Calculated properties

According to DFT (r2SCAN), NbSi4C5 (I-4m2) has an enthalpy of formation of -0.1 eV per atom. According to PET-MAD-S 1.6 (machine-learned potential), TaTiC2 (P-6m2) has an enthalpy of formation of -0.1 eV per atom. At the mBEEF level, AlVPd2 (P4/mmm) shows an enthalpy of formation of -0.6 eV per atom. At the MS-B86bl level, TiNbGe2Si2 (C2) shows an enthalpy of formation of -0.5 eV per atom. According to TM, PbSnS2 (R-3m) has an enthalpy of formation of -0.5 eV per atom. At the MACE-MPA-0 (machine-learned potential) level, ordered In0.5Al0.5P0.375As0.625 (Cm) shows an enthalpy of formation of -0.4 eV per atom. At the PET-OMat-S (machine-learned potential) level, half-Heusler ZrPtSn shows an enthalpy of formation of -1.0 eV per atom. At the DFT-PBEsol level, Na4BeAs2 (R-3m) shows an enthalpy of formation of -0.4 eV per atom. At the DFT-PBEsol level, ordered Ga0.25In0.75As (P-3m1) shows an enthalpy of formation of 0.0 eV per atom. At the optB88-vdW level, CuBi2MnO6 (C2/m) (remark: not the ground state; doubtful: it includes the strain energy of another functional's geometry) shows an enthalpy of formation of -1.4 eV per atom. According to optB86b-vdW, Ta3ZrW2C3 (P3m1) has an enthalpy of formation of -0.4 eV per atom. At the DFT (LDA) level, Ag2ZnGeS4 (I-42m) shows an enthalpy of formation of -0.5 eV per atom. Measurements on Ag2ZnGeS4 (phase not stated) find a formation enthalpy of -448.9 kJ/mol (298.15 K, from equilibrium with GeS, Ge and ZnS, extrapolated from about 500 K, EMF of galvanic cells).